According to HISS, Hf2WAl2Ga (space group C2/m) has a bulk modulus of 163 GPa.
At the rVV10 level, ScHI2 (space group R3m) shows a bulk modulus of 31 GPa.
At the PBEsol level, KHI2 (space group I4/mcm) shows a bulk modulus of 11 GPa.
At the r²SCAN+D3(BJ) level, InAlTe2S (space group Cm) shows a bulk modulus of 28 GPa.
According to MACE-MPA-0 (machine-learned potential), Mg2ZnBN3 (space group P63/mmc) has a bulk modulus of 99 GPa.
According to r2SCAN, V4CrW (space group P2/m) has a bulk modulus of 225 GPa.
At the MACE-MPA-0 (machine-learned potential) level, EuIrPt (space group Imma) shows a bulk modulus of 149 GPa.
At the r2SCAN level, AuAg6In2 (space group C2/m) shows a bulk modulus of 97 GPa.
At the EAM (force field) level, Mo4Pd3Pt5 (space group C2) shows a bulk modulus of 190 GPa.
At the r2SCAN level, TiSi3O8 (space group Immm) shows a bulk modulus of 286 GPa.
At the EAM (force field) level, FePtNi2 (space group I-4m2) shows a bulk modulus of 190 GPa.
At the PBEsol level, Y3InS (space group Cmcm) shows a bulk modulus of 71 GPa.